NbNi2 (Immm, orthorhombic) by GGA-PBEsol -> theoretical bandgap energy 0.00 eV
MgTiAg4 (Cmmm, orthorhombic) by HSE -> theoretical bandgap energy 0.00 eV